tetragonal Cu$_2$MgI$_4$ (P$\bar{4}$2m) by r²SCAN+rVV10 => unsigned quadrupole coupling constant (QCC) of Mg 0.037 MHz, highest Mg NQR frequency 0.011 MHz, V$_{zz}$(I) -22.0 ×10²¹ V/m², electric field gradient asymmetry η at the iodine nucleus 0.06, unsigned quadrupole coupling constant (QCC) of I 365 MHz, highest I NQR frequency 110 MHz